Simulation summary

## TlOBr (Pmmn, orthorhombic)
r2SCAN+rVV10 shifted to the HSE06 gap results
refractive index n along [100] at λ = 589 nm: 2.60
nb(589 nm): 2.39
refractive index at 589 nm for light polarized along c: 2.70